formula	case	functional	remark	impurity segregation energy with respect to the substitutional position in bulk Cu (negative = attractive) [eV]
Zn at the Σ11 (113)[1$\bar{1}$0] symmetric tilt grain boundary of fcc Cu	replacing Cu at the most open boundary site, coverage of one solute atom per 0.85 nm²	DFT (r2SCAN)	this method missed its lab check	-0.08